MnSnF6 [R-3] by r2SCAN+U -> mean Bader basin volume (Mn) 9.9 Å³, mean Bader basin volume (Sn) 9.3 Å³, mean Bader basin volume (F) 15.9 Å³
CsScGeS4 [P21/m] by r2SCAN+rVV10 -> mean Bader basin volume (Cs) 37.7 Å³, mean Bader basin volume (Sc) 10.8 Å³, mean Bader basin volume (Ge) 11.8 Å³, mean Bader basin volume (S) 30.1 Å³
Eu(H2PO4)2 [P1] by r2SCAN+rVV10 -> mean Bader basin volume (Eu) 18.2 Å³, mean Bader basin volume (H) 1.4 Å³, mean Bader basin volume (P) 2.8 Å³, mean Bader basin volume (O) 15.9 Å³
tetragonal CsBC4N4 [I41/a] by r2SCAN meta-GGA -> mean Bader basin volume (Cs) 38.0 Å³, mean Bader basin volume (B) 1.9 Å³, mean Bader basin volume (C) 12.0 Å³, mean Bader basin volume (N) 23.5 Å³
tetragonal Na2CaLuF8 [I-4m2] by r2SCAN meta-GGA -> mean Bader basin volume (Na) 7.9 Å³, mean Bader basin volume (Ca) 11.2 Å³, mean Bader basin volume (Lu) 11.0 Å³, mean Bader basin volume (F) 14.5 Å³
Ba4Sb2N [I4/mmm] by r2SCAN+rVV10 -> mean Bader basin volume (Ba) 29.4 Å³, mean Bader basin volume (Sb) 58.9 Å³, mean Bader basin volume (N) 18.7 Å³
orthorhombic Y2Cu3Ga [Imm2] by r2SCAN meta-GGA -> mean Bader basin volume (Y) 16.4 Å³, mean Bader basin volume (Cu) 20.1 Å³, mean Bader basin volume (Ga) 22.1 Å³
monoclinic RhPtCu2 [C2/m] by r2SCAN meta-GGA -> mean Bader basin volume (Rh) 14.4 Å³, mean Bader basin volume (Pt) 16.6 Å³, mean Bader basin volume (Cu) 10.9 Å³
HfNb2Ru5B2 [Cmmm] by r2SCAN meta-GGA -> mean Bader basin volume (Hf) 12.4 Å³, mean Bader basin volume (Nb) 12.7 Å³, mean Bader basin volume (Ru) 16.3 Å³, mean Bader basin volume (B) 7.6 Å³
orthorhombic Ti5Mo2Rh [Pbam] by r2SCAN meta-GGA -> mean Bader basin volume (Ti) 11.2 Å³, mean Bader basin volume (Mo) 23.5 Å³, mean Bader basin volume (Rh) 23.8 Å³
monoclinic Sr2AgAu3 [Cm] by r2SCAN meta-GGA -> mean Bader basin volume (Sr) 19.1 Å³, mean Bader basin volume (Ag) 24.3 Å³, mean Bader basin volume (Au) 28.8 Å³
monoclinic Na2In2IrO6 [C2/m] by r2SCAN meta-GGA -> mean Bader basin volume (Na) 8.5 Å³, mean Bader basin volume (In) 12.3 Å³, mean Bader basin volume (Ir) 12.7 Å³, mean Bader basin volume (O) 14.9 Å³
ScNiPtIn [F-43m] by r2SCAN meta-GGA -> mean Bader basin volume (Sc) 10.1 Å³, mean Bader basin volume (Ni) 15.4 Å³, mean Bader basin volume (Pt) 23.5 Å³, mean Bader basin volume (In) 16.6 Å³
monoclinic ZnAl2Cl8 [C2/m] by r2SCAN+rVV10 -> mean Bader basin volume (Zn) 10.4 Å³, mean Bader basin volume (Al) 4.6 Å³, mean Bader basin volume (Cl) 31.9 Å³
SrLa3Ir8 [R3m] by r2SCAN meta-GGA -> mean Bader basin volume (Sr) 15.4 Å³, mean Bader basin volume (La) 18.8 Å³, mean Bader basin volume (Ir) 19.6 Å³
orthorhombic SrCaB2O5 [Pbca] by r2SCAN meta-GGA -> mean Bader basin volume (Sr) 17.3 Å³, mean Bader basin volume (Ca) 11.5 Å³, mean Bader basin volume (B) 1.6 Å³, mean Bader basin volume (O) 16.2 Å³
orthorhombic La3Ge4 [Cmcm] by r2SCAN meta-GGA -> mean Bader basin volume (La) 24.1 Å³, mean Bader basin volume (Ge) 27.2 Å³
monoclinic Ba3AuI2 [C2/m] by r2SCAN+rVV10 -> mean Bader basin volume (Ba) 31.8 Å³, mean Bader basin volume (Au) 50.0 Å³, mean Bader basin volume (I) 53.5 Å³
orthorhombic La3Ag11 [Immm] by r2SCAN meta-GGA -> mean Bader basin volume (La) 23.6 Å³, mean Bader basin volume (Ag) 21.7 Å³
orthorhombic LuOs2Al10 [Cmcm] by r2SCAN meta-GGA -> mean Bader basin volume (Lu) 15.4 Å³, mean Bader basin volume (Os) 42.8 Å³, mean Bader basin volume (Al) 10.7 Å³
triclinic MgCrV(PO4)2F2 [P1] by r2SCAN+U -> mean Bader basin volume (Mg) 5.1 Å³, mean Bader basin volume (Cr) 7.6 Å³, mean Bader basin volume (V) 7.9 Å³, mean Bader basin volume (P) 2.8 Å³, mean Bader basin volume (O) 15.2 Å³, mean Bader basin volume (F) 13.1 Å³
triclinic V2(HPO4)3(PO4) [P1] by r2SCAN+U -> mean Bader basin volume (V) 6.5 Å³, mean Bader basin volume (H) 1.2 Å³, mean Bader basin volume (P) 2.8 Å³, mean Bader basin volume (O) 14.8 Å³
monoclinic YAgTe2 [C2] by r2SCAN+rVV10 -> mean Bader basin volume (Ag) 21.8 Å³, mean Bader basin volume (Y) 16.2 Å³, mean Bader basin volume (Te) 38.9 Å³
cubic BaSr7Ti8O24 [Pm-3m] by r2SCAN meta-GGA -> mean Bader basin volume (Ba) 19.9 Å³, mean Bader basin volume (Sr) 15.5 Å³, mean Bader basin volume (Ti) 6.7 Å³, mean Bader basin volume (O) 12.5 Å³